Computed values

When vacancy-compensated Ba-doped Hf0.5Zr0.5O2 in the antipolar Pbca structure, 3.12% Ba on cation sites, 1.56% V_O on O sites (coherent with the (001) plane of the polar phase at 0% biaxial strain, in its own most stable orientation, one SQS supercell (Zr16Hf15BaO63)) is calculated with r2SCAN+rVV10, the average AIM (Bader) charge of Ba is 1.54 e, the average AIM (Bader) charge of Hf is 2.73 e, the average AIM (Bader) charge of Zr is 2.69 e and the average AIM (Bader) charge of O is -1.35 e.